First-principles data

[r2SCAN] a-InGaZnO4 (cooling rate 270 K/ps), In atom (bonded to 5 O; 3.40 Å from the defect) at interstitial H (charge -1; as a hydroxyl; nearest metals Zn at 2.6 Å, In at 2.6 Å, In at 2.7 Å, Ga at 3.0 Å and In at 3.4 Å) (remark: such values missed their lab check, which had only other elements; a learned potential made the glass; metals trap two of the electrons, and in HSE06 such forms are almost never as stable as charge +1): ¹¹⁵In NMR quadrupolar coupling parameter C_Q = -272 MHz, quadrupolar asymmetry = 0.59